First-principles data

monoclinic HfO2 (P2_1/c, No. 14), Na_Hf center, in the q = -3 charge state; r²SCAN (remark: such values missed their lab check); oxygen 1s initial-state core-level shift (CLS) in binding energy with respect to the pristine crystal, for the one atom with the lower value among 2 inequivalent types 2.2 Å from the center of the defect: -1.42 eV; initial-state O 1s core-level binding energy shift relative to the pristine crystal for an atom 2.2 Å from the defect center (higher value of 2 inequivalent site types at that distance): -1.35 eV; initial-state EB(defective) − EB(pristine) for O 1s, averaged over 2 atoms 2.3 Å from the defect center: -1.21 eV; O 1s BE(defective) − BE(pristine), initial state only, 2-atom mean for the lower-valued of 2 kinds of site at 2.4 Å from the defect centre: -1.21 eV; initial-state O 1s core-level binding energy shift relative to the pristine crystal for an atom 2.4 Å from the defect center (higher value of 2 inequivalent site types at that distance): -1.02 eV; initial-state O 1s core-level binding energy shift relative to the pristine crystal for an atom 3.6 Å from the defect center: -0.61 eV
α-quartz SiO2, (P_Si + Va_Si) complex, in the q = -3 charge state; r²SCAN (remark: such values missed their lab check; an unsure alignment); initial-state O 1s core-level binding energy shift relative to the pristine crystal for an atom 1.0 Å from the defect center: -2.53 eV; initial-state O 1s core-level binding energy shift relative to the pristine crystal for an atom 2.0 Å from the defect center: -2.49 eV; initial-state O 1s core-level binding energy shift relative to the pristine crystal for an atom 2.4 Å from the defect center: -3.70 eV; oxygen 1s initial-state core-level shift (CLS) in binding energy with respect to the pristine crystal, for the one atom with the lower value among 2 inequivalent types 2.9 Å from the center of the defect: -5.76 eV; initial-state O 1s core-level binding energy shift relative to the pristine crystal for an atom 2.9 Å from the defect center (higher value of 2 inequivalent site types at that distance): -3.41 eV; initial-state O 1s core-level binding energy shift relative to the pristine crystal for an atom 3.0 Å from the defect center: -2.20 eV
ZnGaInO4 (P2/m, No. 10), (Va_O + Va_Zn) complex, row-ordered Ga/Zn, charge state 0, at the O site coordinated by 2 Ga (1.88–2.15 Å) and 2 Zn (1.97 Å); r²SCAN (remark: such values missed their lab check); oxygen 1s initial-state core-level shift (CLS) in binding energy with respect to the pristine crystal, for the one atom with the lower value among 2 inequivalent types 2.4 Å from the center of the defect: -0.82 eV; initial-state O 1s core-level binding energy shift relative to the pristine crystal for an atom 2.4 Å from the defect center (higher value of 2 inequivalent site types at that distance): -0.30 eV; initial-state O 1s core-level binding energy shift relative to the pristine crystal for an atom 2.6 Å from the defect center: -0.89 eV; initial-state O 1s core-level binding energy shift relative to the pristine crystal for an atom 2.8 Å from the defect center: -0.97 eV; initial-state O 1s core-level binding energy shift relative to the pristine crystal for an atom 2.9 Å from the defect center: 1.01 eV; oxygen 1s initial-state core-level shift (CLS) in binding energy with respect to the pristine crystal, for the one atom with the lower value among 2 inequivalent types 3.1 Å from the center of the defect: 0.47 eV
beta-Ga2O3 (C2/m), Au on Ga's site, charge 0, on the Ga site with 6 O at 1.94 to 2.07 Å; r²SCAN (remark: such values missed their lab check); oxygen 1s initial-state core-level shift (CLS) in binding energy with respect to the pristine crystal, for the one atom with the lower value among 2 inequivalent types 2.0 Å from the center of the defect: 0.71 eV; initial-state O 1s core-level binding energy shift relative to the pristine crystal, averaged over 2 atoms at 2.0 Å from the defect center (higher value of 2 inequivalent site types at that distance): 0.84 eV; initial-state O 1s core-level binding energy shift relative to the pristine crystal for an atom 2.1 Å from the defect center: 0.84 eV; oxygen 1s initial-state core-level shift (CLS) in binding energy with respect to the pristine crystal, for the one atom with the lower value among 2 inequivalent types 2.5 Å from the center of the defect: -0.96 eV; initial-state O 1s core-level binding energy shift relative to the pristine crystal for an atom 2.5 Å from the defect center (higher value of 2 inequivalent site types at that distance): -0.67 eV; initial-state O 1s core-level binding energy shift relative to the pristine crystal for an atom 3.4 Å from the defect center: 0.20 eV
ZrHfO4 (Pc, No. 7), (Al_Hf + Va_O) complex, -1 charge state, polar o-phase, Hf and Zr ordered on alternate (001) planes, O site with O–Hf = 2.13–2.25 Å (×2) and O–Zr = 2.13–2.26 Å (×2); r²SCAN (remark: such values missed their lab check); oxygen 1s initial-state core-level shift (CLS) in binding energy with respect to the pristine crystal, for the one atom with the lower value among 2 inequivalent types 1.7 Å from the center of the defect: -0.49 eV; initial-state O 1s core-level binding energy shift relative to the pristine crystal for an atom 1.7 Å from the defect center (higher value of 2 inequivalent site types at that distance): -0.35 eV; initial-state O 1s core-level binding energy shift relative to the pristine crystal for an atom 1.9 Å from the defect center: -0.31 eV; oxygen 1s initial-state core-level shift (CLS) in binding energy with respect to the pristine crystal, for the one atom with the lower value among 2 inequivalent types 2.8 Å from the center of the defect: -0.37 eV; initial-state O 1s core-level binding energy shift relative to the pristine crystal for an atom 2.8 Å from the defect center (higher value of 2 inequivalent site types at that distance): -0.26 eV; initial-state O 1s core-level binding energy shift relative to the pristine crystal for an atom 2.9 Å from the defect center: -0.07 eV
monoclinic ZrO2, Se_O center, 0 charge state, on the oxygen site with 3 zirconium neighbors between 2.05 and 2.16 Å; r²SCAN (remark: such values missed their lab check); initial-state O 1s core-level binding energy shift relative to the pristine crystal for an atom 3.0 Å from the defect center (higher value of 2 inequivalent site types at that distance): 0.03 eV; oxygen 1s initial-state core-level shift (CLS) in binding energy with respect to the pristine crystal, for the one atom with the lower value among 2 inequivalent types 3.2 Å from the center of the defect: 0.04 eV; initial-state O 1s core-level binding energy shift relative to the pristine crystal for an atom 3.2 Å from the defect center (higher value of 2 inequivalent site types at that distance): 0.15 eV; initial-state O 1s core-level binding energy shift relative to the pristine crystal for an atom 3.9 Å from the defect center: 0.17 eV; initial-state O 1s core-level binding energy shift relative to the pristine crystal for an atom 4.1 Å from the defect center: 0.17 eV; initial-state O 1s core-level binding energy shift relative to the pristine crystal for an atom 4.4 Å from the defect center: 0.28 eV
α-Al2O3 (R-3c), N on O's site next to a vacancy of O, charge -1; r²SCAN (remark: such values missed their lab check); initial-state O 1s core-level binding energy shift relative to the pristine crystal for an atom 3.5 Å from the defect center: -0.35 eV; initial-state O 1s core-level binding energy shift relative to the pristine crystal for an atom 3.6 Å from the defect center: -0.34 eV; initial-state O 1s core-level binding energy shift relative to the pristine crystal for an atom 4.0 Å from the defect center: -0.53 eV